First-principles data

GFN1-xTB (tight binding) predicts that SnSi4CGe4 [I-4m2] has a density of states within about 0.2 eV of the Fermi level of 0.047 states/eV per atom.